{"formula": "Si(100)-(2×1), with one OH and one H on each dimer, and every OH on the same side of the row", "case": "Cl atom (bonded to Al; accepting an H bond from O) of intact adsorbed AlMe2Cl, coverage 0.85 per nm²", "xc": "r2SCAN+rVV10", "Cl–Al bond length [Å]": 2.20, "H···A hydrogen-bond length (accepted from O) [Å]": 2.25, "height above the topmost non-hydrogen atom of the adsorbate-free surface [Å]": 1.4}
{"formula": "clean Co(0001)", "case": "Cl atom (in AlCl; bonded to Al) of reacted AlCl3 (split into AlCl (on Co) and 2 × Cl (on Co)), adsorbate coverage of 1.19 per nm²", "xc": "r2SCAN+rVV10", "remark": "other products may be lower", "Cl–Al bond length [Å]": 2.08, "height above the topmost non-hydrogen atom of the adsorbate-free surface [Å]": 4.0}